Computed values

Compound	Symmetry	Theory	Remark	ε_∞	Lattice contribution to the static dielectric constant	Refraction index	Birefringence Δn	Below-gap reflectance	Electronic polarizability α_e [Å³ per formula unit]
cesium nitridotrioxoosmate(VIII) (CsOsO3N)	Pnma	r2SCAN meta-GGA	has imaginary modes	2.77	2.62	1.67	0.034	0.062	11.0